| Formula | Symmetry | Case | Functional | Remark | m_e* [mₑ] |
|---|---|---|---|---|---|
| YScInN3 | Imm2 | - | LDA (VWN) | - | 0.38 |
| CsSrCO3F | P-6m2 | -2% (11-20) biaxial strain | TASK | - | 1.39 |
| In3ScO6 | R-3 | - | r2SCAN meta-GGA | - | 0.27 |
| PbLaZnNbO6 | R3 | - | GGA-PBEsol | doubtful | 1.36 |
| C16H48Ge4Ga2P2 | P-1 | - | HSE06+D3 | - | 0.51 |
| ordered PbI1.5Br0.5 | P-3m1 | lattice parameters set to Ba2I3Br values | r2SCAN-L | - | 0.62 |
| Ba2MoO5 | I4mm | - | HSE06 hybrid DFT | - | 3.11 |
| ZnSnSSe | P6_3mc | - | r2SCAN+rVV10 | - | 0.43 |
| C6H6BIO2 | P-1 | P = 0.5 GPa | rVV10 | - | 1.70 |
| AlGaS3 | Pmm2 | - | r2SCAN meta-GGA | - | 0.34 |
| Sc3GaAl4N8 | Cm | -1% (010) biaxial strain | r2SCAN meta-GGA | - | 0.35 |
| Cd2Mg6S5Te3 | P3m1 | +1% (0001) biaxial strain | r2SCAN+rVV10 | - | 0.28 |
| NaFeAlH6 | P312 | -0.75% (0001) biaxial strain | GLLB-SC | - | 1.16 |
| C5FeSe5 | C2/c | - | LDA+U | - | 3.44 |
| CsAsCl6 | F-43m | lattice parameters set to CsVCl6 values | HSE06 hybrid DFT | - | 0.83 |
| C16H16N2S4 | P-1 | P = 2 GPa | r2SCAN+D3(BJ)-ATM | - | 2.03 |